Task: estimate the r²SCAN on HSE06 geometries result for As replacing Si complexed with Cl replacing C (AsSi–ClC) in 4H-SiC (4H polytype, charge -1, spin 1/2, on the hexagonal site of C and the hexagonal site of Si, about C1 symmetry, nucleus: C with 4 Si at 1.87 to 1.89 Å, 4.41 Å from the atom with the most spin).
Answer: net spin on the atom (in its Voronoi cell) 0.014 electrons